DFT results

Calculations on tetragonal AuCuRb10O4Te2 (I4/mmm, No. 139) with HSE (remark: doubtful: it includes the strain energy of another functional's geometry) yield a mixing energy relative to Rb5CuO2Te and Rb5AuO2Te in the P4/mmm structure of 0.663 meV per atom. With HSE06+D3(BJ), we obtain for monoclinic MoWS3Se (Cm, No. 8) a calculated energy gap of 1.4 eV. With MS0, we obtain for neutral antisite vanadium on the tungsten sublattice in tetragonal WV3 (P4/mmm, No. 123) (32-atom cell) a DOS within ~0.4 eV of E_F of 1.383 states/eV per atom. Calculations on the (100) surface of tetragonal AlIn2PSb2 (I-4m2, No. 119) (4.4 Å film) with PET-OMat-S (machine-learned potential) yield a surface energy of 0.4 J/m2. Calculations on cubic Pb6YSr (Fm-3m, No. 225) with HSE yield a DOS within ~0.4 eV of E_F of 0.416 states/eV per atom. Calculations on neutral antisite zinc on the nickel sublattice (Zn_Ni) in tetragonal ZnNiAs (P4/nmm, No. 129) (24-atom cell, from the pure elements) with PET-OMat-S (machine-learned potential) yield a defect formation enthalpy ΔH_f of 1.0 eV. Calculations on a neutral Hf-on-Na antisite in NaAu3HfTe4 (P-43m) (36-atom cell, from the pure elements) with r²SCAN yield a defect formation enthalpy ΔH_f of 3.9 eV. Calculations on Ba substituting for Ca in Sr3Ca2Sb3 (P63/mcm) (1 in 8) with MS0 yield a DOS within ~0.4 eV of E_F of 0.273 states/eV per atom.